Simulation summary

Pd₂Te (space group #194)
functional: DFT-PBEsol
resistivity times mean free path, ρλ (along c): 8.960 10⁻¹⁶ Ω m²

ordered Ge₀.₇Si₀.₃ (space group #160), +2.4% (112̄0) biaxial strain
functional: GFN1-xTB (tight binding)
volume: 24.4 Å³ per atom

Al₂SSeTe (space group #8)
functional: DD-RSH-CAM
computed band gap: 2.59 eV

GeNbSi2C3Sn (space group Cm), on the lattice of GePbSi2C3Sn
functional: PET-MAD-S 1.6 (machine-learned potential)
lowest optical phonon at the zone centre (negative if imaginary): 126.5 cm⁻¹